First-principles data

## reaction Ti(CH3)2Cp2* → Ti(CH3)Cp2* + CH3* on Si-terminated C54-TiSi2(111) precovered with 8.8 Si per nm², supercell area of 1.82 nm²
harmonic transition-state theory on rev-vdW-DF2 results
remark: this method missed its lab check on clean surfaces' barriers; a pose with a barely broken bond is lower; an adsorbed state may be short-lived; the search may have missed a lower arrangement of the layer; may be too fast, as any rise to the separated fragments isn't counted
log10 of the rate constant of the forward reaction in s⁻¹ at 200 °C: 11.8
log10 of the rate constant of the forward reaction in s⁻¹ at 300 °C: 11.8
log10 of the rate constant of the forward reaction in s⁻¹ at 400 °C: 11.8

## a free-standing (001) film of 6 cation layers cut from tetragonal (P42/nmc) ZrO2, indexed on a 3.6 × 3.6 × 5.2 Å cell, with 1 HF taken up on each face per 26 Å² cell
r2SCAN+rVV10 results
remark: not checked against measurements; the film left that phase as it relaxed, and what it became depends on the search
average bond length d_avg in cation layer 1 from the surface (mean of both sides of the slab): 2.112 angstrom
average bond length d_avg in cation layer 2 from the surface (mean of both sides of the slab): 2.142 angstrom
average bond length d_avg in cation layer 3 from the surface (mean of both sides of the slab): 2.146 angstrom

## HfO2 in the polar orthorhombic Pca2_1 structure with La replacing 6.25% and Al replacing 6.25% of the cations, charge-balanced by vacancies on 3.12% of the O sites, unstressed, disorder represented by a single Hf28La2Al2O62 quasirandom cell
DFT (LDA) results
remark: not checked against measurements; the polar phase is strongly distorted
cell length a: 5.188 angstrom
b-axis lattice constant: 4.998 angstrom
cell length c: 5.037 angstrom

## bare Pt(111) versus amorphous SiO2 with 4.1 OH per nm², initial uptake of MoCl5 after the inhibitor trimethoxy(propyl)silane (100 Pa; a full layer wherever it stays), precursor at 10 Pa
transition-state theory on optB88-vdW//r2SCAN+rVV10 (no better than guessing on published processes) results
remark: r2SCAN+rVV10 missed its lab check on sticking probabilities; first steps on ideal surfaces, not a film's selectivity; one patch of a glass that a learned potential made; the slab has a lower form; this approach missed its lab check on selectivity; uptake on Pt(111) is rough; uptake on SiO2 may be too low
log10 of the uptake rate ratio of Pt(111) to SiO2 at 250 °C: 21.3
log10 of the uptake rate ratio of Pt(111) to SiO2 at 400 °C: 17.4

## rhodium aluminide (No. 221), freestanding (110) thin film (t = 0.63 nm), 3 atomic planes, ordered array of 8 O adatoms per nm² on the upper surface
RPBE on rescaled r2SCAN geometries results
density of states at the Fermi energy per conductor atom: 0.506 states/(eV atom)

## zinc- and silicon-codoped wurtzite AlN, with 16.7% and 16.7% of cation sites occupied, respectively, (0001) film, εxx = εyy = -2%, single SQS cell (Al32Zn8Si8N48), single ferroelectric domain
DFT-PBEsol results
remark: not checked against measurements
stiffness coefficient C11: 394 GPa
stiffness coefficient C12: 161 GPa
stiffness coefficient C13: 111 GPa
stiffness coefficient C33: 414 GPa
stiffness coefficient C44: 94 GPa

## bulk diffusion of C in fcc Rh
DFT-PBEsol results
remark: the same calculation in r2SCAN missed its lab check
diffusion activation energy Q, including any defect formation: 1.82 eV

## aluminum (No. 225), Sn_Al at the unstable stacking fault along the 1/6[11-2] slip path on (111)
DFT-r2SCAN results
shortest interatomic distance from Sn at the site adjacent to the fault plane (closest site): 2.873 angstrom
dNN(Sn) far from the fault: 2.899 angstrom
relaxation volume Ω_rel in the bulk-like region distant from the fault: 10.8 Å3

## gas-phase dissociative electron attachment e⁻ + AlCl2(hfac) → AlCl(hfac)⁻ + Cl, hfac: hexafluoroacetylacetonato
PBE0-D3(BJ)//ωB97X-D3(BJ) results
remark: not checked against measurements; a ground state's spin is unsure
minimum energy thermochemically required for the reaction at 0 K: 2.49 eV

## polar Pca2₁ phase of Hf0.5Zr0.5O2 with 12.5 cat.% Lu and 12.5 cat.% Nb, 0 GPa, one Hf12Zr12Lu4Nb4O64 quasirandom supercell, spatially uniform +P to −P switching, cross-plane oxygen motion through Pbcm
DFT (LDA) results
remark: not checked against measurements
activation barrier for ferroelectric switching: 136.2 meV per formula unit
energy of the switched state relative to the initial state, with the dopant sites unchanged: -0.1 meV per formula unit
spontaneous polarization Ps (half the switched charge along c): 65.9 μC/cm²

## substitutional Al on the Mo site in amorphous Mo2C, sample mean, one value per site
DFT-r2SCAN results
remark: not checked against measurements; a learned potential made the glass
substitutional formation energy referenced to bulk Al and bulk Mo: -0.16 eV

## aqueous [Mn(CH2N5)(H2O)5]⁺, octahedral, sextet, ligand bound by 1 ring N; ligand, in any protonation state: 5-aminotetrazolate
ωB97M-V/SMD//B3LYP-D4 with no outer waters results
partial charge on Mn from IAO population analysis: 1.46 e
intrinsic atomic orbital charge on the 5-aminotetrazolate ligand: -0.78 e
mean IAO charge of the aqua ligands: 0.06 e
most positive IAO partial charge among the hydrogen atoms: 0.436 e
Nα − Nβ on Mn: 4.80

## IGZO (No. 10), sulfur substituting for oxygen (S_O), Ga and Zn ordered in rows, charge +1, spin 1/2, on the O site with 2 Ga and 2 Zn at a mean 2.03 Å, about Cs symmetry, nucleus: Ga with 3 O at 1.82 to 1.89 Å and 1 S at 2.25 Å, 2.25 Å from the atom with the most spin, mean of 2 alike
DD-PBE0 on HSE06 geometries results
remark: this charge is never the stable one; the isotropic part lacks core polarization
Fermi contact term for ⁶⁹Ga: -36.0 MHz
anisotropic part (A∥ − a_iso)/2 of the ⁶⁹Ga hyperfine interaction: -1.14 MHz

## the gas-phase reaction ZnMe(OH) → ZnMe + OH
a collision-limit estimate on ωB97M-V//PBE0-D3(BJ) results
remark: not checked against measurements
maximum possible log10 k∞ at 200 °C, k∞ in s⁻¹: -30.1
maximum possible log10 k∞ at 300 °C, k∞ in s⁻¹: -21.9
maximum possible log10 k∞ at 400 °C, k∞ in s⁻¹: -16.2

## (110)-oriented TiO2/GeO2 superlattice in the rutile structure, 1 and 3 cation planes in turn, stress-free, space group Pmm2, the ideal rutile cell's axes a ≤ b
DFT (LDA) results
remark: the same calculation in r2SCAN+rVV10 missed its lab check; functionals disagree on whether it's polar; the cell is polar, so this may be a frozen ferroelectric's response; undoped rutile TiO2 comes out much too soft
soft-mode frequency (E ∥ a): 273 cm^-1
frequency of the b-polarised soft phonon: 273 cm^-1
soft-mode frequency (E ∥ c): 48 cm^-1
Δε_soft/ε_ion along a: 0.25
soft-mode fraction of the ionic dielectric tensor component ε_ion,bb: 0.25
soft-mode fraction of the ionic dielectric constant along c: 0.86

## LiTaO3 (R3c), LiNbO3-type structure, in compression along [10-10], other stresses relaxed
DFT-r2SCAN results
ε_trans along [-12-10] at ε_axial = −12%: 1.6 %
ε_trans along [-12-10] at ε_axial = −14%: 1.8 %
ε_trans along [-12-10] at ε_axial = −16%: 2.0 %